Relaxed structures from a DFT study of these cases:
- the reaction [C5H7O2]* + Mo(C6H6)2 → [C5H7O2]Mo(C6H6)* + C6H6 at a full inhibitor layer of acetylacetone (enol) (bound by Hacac + NH2* → C5H7O2* + NH3; 3.4 per nm²) on amorphous Si3N4 with 4.3 NH2 and 4.3 NH per nm²
- the reaction [C5H7O2]* + Mo(C6H6)2 → [C5H7O2]Mo(C6H6)* + C6H6 at a full inhibitor layer of acetylacetone (enol) (bound by Hacac + NH2* → C5H7O2* + NH3; 3.4 per nm²), less one molecule per cell, on amorphous Si3N4 with 4.3 NH2 and 4.3 NH per nm²
- the reaction Mo(C6H6)2 → Mo(C6H6)* + C6H6 at a full inhibitor layer of acetylacetone (enol) (bound by Hacac + NH2* → C5H7O2* + NH3; 3.4 per nm²), less one molecule per cell, on amorphous Si3N4 with 4.3 NH2 and 4.3 NH per nm²
- Mo(C6H6)2 adsorbed on a full inhibitor layer of acetylacetone (enol) (bound by Hacac + NH2* → C5H7O2* + NH3; 3.4 per nm²) on amorphous Si3N4 with 4.3 NH2 and 4.3 NH per nm²
- Mo(C6H6)2 adsorbed on a full inhibitor layer of acetylacetone (enol) (bound by Hacac + NH2* → C5H7O2* + NH3; 3.4 per nm²), less one molecule per cell, on amorphous Si3N4 with 4.3 NH2 and 4.3 NH per nm²

They can include metastable forms and reference structures, such as a clean host or a free molecule. Learned potentials proposed many of the starting structures, and made any amorphous part.

A slab (C32H60MoN42O8Si31), relaxed in r2SCAN+rVV10 with the first 39 atoms held:
174
Lattice="10.7284 0 0 0.5929 10.8538 0 0 0 30" pbc="T T F"
H 2.188 4.547 6
H 5.754 2.33 6.18
H 10.494 4.261 6.169
H 3.997 7.335 6.398
H 6.981 8.052 6.418
H 3.483 2.948 6.589
H 6.258 10.457 6.727
H 5.228 4.859 6.786
Si 1.007 4.577 6.898
H 1.956 8.568 7.009
H 10.335 1.802 7.178
N 3.734 6.919 7.282
Si 5.192 1.868 7.478
N 3.711 2.662 7.536
N 8.811 6.255 7.483
H 2.967 10.382 7.474
N 5.474 0.144 7.553
H 8.732 0.884 7.606
H 11.187 8.916 7.608
N 0.959 6.191 7.706
Si 7.428 7.49 7.714
N 8.138 0.096 7.828
Si 4.791 5.75 7.882
Si 2.231 7.385 7.867
N 10.335 8.554 8.019
N 1.193 3.546 8.275
Si 10.277 6.88 8.401
N 3.258 10.443 8.433
Si 10.619 2.415 8.501
N 6.178 6.616 8.522
Si 6.697 0.455 8.707
N 6.376 2.136 8.839
Si 2.889 3.427 8.774
Si 9.291 9.658 8.783
Si 8.696 4.95 8.914
N 7.897 8.588 8.904
N 9.094 3.269 8.985
N 3.942 4.813 9.137
N 2.371 7.853 9.543
N 0.545 1.133 9.549
Si 2.266 0.798 9.613
Si 3.489 9.265 9.637
Si 7.496 3.026 9.839
N 9.794 5.967 9.786
N 7.275 4.739 9.897
N 3.068 2.274 10.005
N 4.987 8.639 10.02
Si 6.646 8.92 10.043
Si 6.426 6.2 10.215
N 7.116 10.531 10.347
N 9.66 10.513 10.311
Si 3.931 5.099 10.823
N 3.433 10.571 10.806
Si 10.542 0.256 10.889
Si 1.965 7.076 11.109
N 7.05 7.585 11.09
N 5.014 6.292 11.244
N 2.313 5.343 11.318
Si 10.026 5.755 11.449
N 7.776 2.436 11.451
Si 8.444 10.345 11.51
Si 3.667 2.451 11.618
N 4.656 3.793 11.597
Si 4.705 7.955 11.635
N 0.98 9.683 11.63
N 11.107 7.057 11.74
N 10.514 4.11 11.78
N 3.039 7.99 12.144
N 4.757 1.27 12.195
N 10.502 1.362 12.243
Si 9.432 2.764 12.283
Si 1.418 4.227 12.332
Si 4.397 10.702 12.262
Si 10.654 8.57 12.432
N 8.97 8.861 12.365
Si 6.455 1.719 12.53
H 5.1 4.062 12.464
N 8.726 6.03 12.533
Si 7.932 7.516 12.52
N 2.224 2.706 12.596
N 5.292 9.278 12.605
N 7.432 0.391 12.913
Si 2.158 9.353 12.87
Si 1.273 1.37 13.202
H 8.532 5.288 13.2
N 2.954 10.836 13.31
H 5.327 9.088 13.609
O 6.255 2.865 13.725
H 3.7 5.963 13.671
H 7.752 10.653 13.689
N 9.057 3.23 13.876
O 1.19 4.867 13.883
O 6.999 7.585 13.915
N 0.878 8.779 13.884
H 3.774 4.253 14.161
H 9.783 3.708 14.407
H 8.626 2.541 14.477
H 6.266 5.208 14.51
C 3.49 5.26 14.48
H 1.006 8.082 14.607
O 0.716 1.605 14.748
H 9.466 0.047 14.82
C 2.047 5.252 14.821
O 5.539 0.255 14.919
C 6.303 3.137 15.026
H 9.333 8.523 14.959
H 9.301 6.763 15.053
O 4.426 8.126 15.089
H 3.337 1.768 15.245
C 7.394 7.705 15.19
C 6.617 4.564 15.317
H 4.084 5.541 15.342
H 7.701 4.689 15.398
C 8.853 7.676 15.453
C 9.211 0.171 15.874
C 1.37 1.29 15.888
C 5.689 0.879 15.973
H 9.04 1.236 16.041
C 6.09 2.262 16.045
C 2.664 1.99 16.078
H 2.491 3.07 16.086
O 10.113 4.859 16.131
C 1.636 5.602 16.071
C 5.061 7.955 16.13
H 8.897 10.469 16.11
C 6.5 7.83 16.207
H 6.176 4.879 16.261
H 9.068 7.75 16.515
C 0.325 5.455 16.662
H 2.41 5.986 16.72
C 0.865 0.419 16.79
C 10.922 10.546 16.759
H 3.142 1.704 17.012
H 6.178 2.688 17.036
H 6.933 7.837 17.2
H 5.099 10.45 17.183
C 5.408 0.198 17.29
H 3.304 8.208 17.344
C 4.325 7.844 17.45
O 10.752 9.591 17.517
H 6.829 10.375 17.519
H 1.486 0.193 17.649
H 9.407 3.077 17.644
H 4.301 6.791 17.754
H 10.839 7.177 17.908
C 10.901 6.088 18.023
H 5.307 0.901 18.115
H 7.966 5.021 18.186
H 4.841 8.382 18.247
C 8.607 2.959 18.366
H 10.009 5.716 18.522
H 1.049 5.894 18.645
C 7.79 4.074 18.683
H 9.004 0.858 18.776
C 8.376 1.712 18.999
C 6.742 3.945 19.63
C 7.331 1.583 19.949
H 6.126 4.801 19.879
H 0.907 3.977 20.231
C 6.512 2.697 20.264
H 7.162 0.63 20.439
Mo 8.684 3.271 20.621
H 10.221 5.917 20.938
H 5.719 2.599 20.997
C 10.858 3.842 20.974
H 0.513 1.717 21.221
C 10.054 4.938 21.371
C 10.637 2.56 21.537
C 9.024 4.754 22.325
C 9.611 2.377 22.496
H 8.402 5.59 22.62
H 9.432 1.394 22.915
C 8.803 3.472 22.888
H 8.009 3.327 23.611

A slab (C27H55MoN43O6Si31), relaxed in r2SCAN+rVV10 with the first 39 atoms held:
163
Lattice="10.7284 0 0 0.5929 10.8538 0 0 0 30" pbc="T T F"
H 2.188 4.547 6
H 5.754 2.33 6.18
H 10.494 4.261 6.169
H 3.997 7.335 6.398
H 6.981 8.052 6.418
H 3.483 2.948 6.589
H 6.258 10.457 6.727
H 5.228 4.859 6.786
Si 1.007 4.577 6.898
H 1.956 8.568 7.009
H 10.335 1.802 7.178
N 3.734 6.919 7.282
Si 5.192 1.868 7.478
N 3.711 2.662 7.536
N 8.811 6.255 7.483
H 2.967 10.382 7.474
N 5.474 0.144 7.553
H 8.732 0.884 7.606
H 11.187 8.916 7.608
N 0.959 6.191 7.706
Si 7.428 7.49 7.714
N 8.138 0.096 7.828
Si 4.791 5.75 7.882
Si 2.231 7.385 7.867
N 10.335 8.554 8.019
N 1.193 3.546 8.275
Si 10.277 6.88 8.401
N 3.258 10.443 8.433
Si 10.619 2.415 8.501
N 6.178 6.616 8.522
Si 6.697 0.455 8.707
N 6.376 2.136 8.839
Si 2.889 3.427 8.774
Si 9.291 9.658 8.783
Si 8.696 4.95 8.914
N 7.897 8.588 8.904
N 9.094 3.269 8.985
N 3.942 4.813 9.137
N 2.371 7.853 9.543
N 0.548 1.138 9.548
Si 2.267 0.796 9.614
Si 3.492 9.26 9.63
Si 7.499 3.024 9.842
N 9.779 5.977 9.792
N 7.275 4.739 9.895
N 3.066 2.271 10.009
N 4.987 8.623 9.999
Si 6.644 8.923 10.039
Si 6.427 6.197 10.217
N 7.108 10.535 10.338
N 9.653 10.541 10.299
Si 3.935 5.088 10.829
N 3.433 10.561 10.803
Si 10.537 0.266 10.88
Si 1.971 7.074 11.103
N 7.038 7.59 11.105
N 5.017 6.284 11.249
N 2.315 5.344 11.316
N 7.792 2.446 11.453
Si 10.017 5.765 11.45
Si 8.438 10.361 11.501
Si 3.658 2.45 11.631
N 4.643 3.787 11.605
Si 4.723 7.948 11.621
N 0.982 9.684 11.593
N 0.387 7.054 11.738
N 10.499 4.121 11.793
N 3.051 7.997 12.134
N 4.737 1.268 12.24
N 10.499 1.36 12.245
Si 9.428 2.764 12.287
Si 1.413 4.239 12.332
N 8.988 8.877 12.313
Si 4.381 10.708 12.259
Si 10.656 8.578 12.404
H 5.138 3.979 12.475
N 8.71 6.037 12.547
Si 7.958 7.545 12.519
Si 6.459 1.752 12.55
N 2.212 2.719 12.605
N 5.265 9.283 12.587
Si 2.15 9.364 12.834
N 7.388 0.371 12.9
Si 1.265 1.379 13.206
N 2.939 10.839 13.308
H 5.819 9.295 13.435
H 8.917 5.632 13.457
H 7.795 10.653 13.718
N 6.216 2.88 13.815
H 3.589 6.189 13.765
N 9.065 3.099 13.932
O 1.168 4.916 13.856
N 0.879 8.785 13.852
O 7.182 7.853 13.962
H 6.31 5.341 14.077
H 7.097 3.249 14.17
H 9.657 3.791 14.384
H 3.759 4.533 14.356
H 9.036 2.272 14.516
H 5.602 2.572 14.557
C 3.366 5.523 14.605
H 0.98 8.085 14.575
O 0.724 1.616 14.756
C 1.896 5.471 14.81
H 10.342 10.623 14.93
C 6.617 5.787 15.025
C 6.528 7.26 14.958
H 3.381 1.837 15.247
H 7.661 5.508 15.2
O 6.233 10.234 15.173
O 9.757 5.576 15.42
H 3.866 5.907 15.49
H 6.016 5.375 15.833
C 1.4 1.436 15.913
H 2.504 3.246 15.86
C 1.305 5.978 15.931
C 5.837 7.995 15.874
C 9.972 10.761 15.945
H 8.951 0.907 16.024
C 2.686 2.182 16.021
C 5.702 9.434 15.95
H 7.754 3.464 16.189
C 10.611 6.009 16.204
H 9.197 10.026 16.162
H 6.163 1.542 16.559
H 5.331 7.427 16.644
H 1.963 6.403 16.68
H 3.761 9.883 16.676
C 0.931 0.651 16.906
C 11.084 10.623 16.944
H 3.151 2.046 16.996
C 4.793 9.935 17.042
C 7.785 2.891 17.106
H 4.42 0.122 17.27
C 6.876 1.825 17.326
C 10.193 6.632 17.505
H 10.376 7.714 17.482
H 4.406 4.778 17.612
H 9.134 6.448 17.683
H 1.547 0.581 17.796
O 11.029 9.776 17.832
H 9.447 4.024 17.911
H 4.849 9.325 17.945
C 8.754 3.211 18.087
H 6.364 6.236 18.235
H 10.788 6.244 18.336
C 6.938 1.09 18.533
C 4.907 4.65 18.567
H 6.25 0.271 18.708
C 6.005 5.475 18.919
Mo 6.683 3.308 19.052
H 3.625 3.009 19.192
C 8.804 2.482 19.298
C 7.894 1.422 19.522
C 4.463 3.643 19.461
H 9.537 2.737 20.054
C 6.656 5.293 20.164
H 7.932 0.861 20.447
H 7.505 5.913 20.425
C 5.119 3.457 20.702
C 6.215 4.282 21.054
H 4.791 2.674 21.375
H 6.726 4.131 21.997
